We ran HISS on P on Si's site with added H near the interface of nitrided SiO2 on the polar faces of 4H-SiC (3.3 Å from interface 1 into the 4H-SiC, Si-face (0001) 4H-SiC in contact with nitrided SiO$_2$) (remark: one site in one model; shallow levels aren't counted; the passivant doesn't stay bonded at the defect; its depth differs with its charge) and found that its stable charge with the Fermi level at the VBM of 4H-SiC is 2 e and its stable charge with the Fermi level at the CBM of 4H-SiC is 0.00 e. When C at an interstitial site near the interface between (0001)-oriented 4H-SiC and its Al$_2$O$_3$ overlayer (4.0 Å into the amorphous Al$_2$O$_3$ from interface 2, the C face, (000$\bar{1}$), of 4H-SiC against Al$_2$O$_3$, bonded to 1 Al + 2 O at charge +2, bonded to 5 Al at charge -4) is calculated with HISS (remark: one site in one model; shallow levels aren't counted; includes a wider rearrangement of the stack; the defect moves or rebonds away from this site; its depth differs with its charge), the stable charge with the Fermi level at the VBM of 4H-SiC is 2 e and the stable charge with the Fermi level at the CBM of 4H-SiC is -4 e.